compound, case, theory, remark, result
gaseous SiOBr, name: bromooxosilicon, binary-encounter-Bethe (BEB) theory on Hartree-Fock orbitals with an ωB97M-V threshold, this method missed its lab check, maximum of the total ionization cross section σ_ion(E) for electron collisions 7.73 Å²
gaseous WO2(NEt2)2, name: bis(diethylamido)dioxotungsten, binary-encounter-Bethe (BEB) theory on G0W0 levels//ωB97X-D3(BJ), not checked against measurements, maximum of the total ionization cross section σ_ion(E) for electron collisions 36.0 Å²; electron energy at the ionization cross section maximum 77 eV